{"compound": "Sb5Se", "space_group": "Imm2", "method": "r2SCAN+rVV10", "electronic density of states N(EF) with SO coupling [per eV per atom]": 0.49}
{"compound": "Y₄SiSb₂", "space_group": "I4̄2d", "method": "r2SCAN+rVV10", "stiffness coefficient c11 [GPa]": 148, "stiffness coefficient c12 [GPa]": 42.1, "stiffness coefficient c13 [GPa]": 31.8, "stiffness coefficient c33 [GPa]": 131, "stiffness coefficient c44 [GPa]": 28.6, "stiffness coefficient c66 [GPa]": 37.9}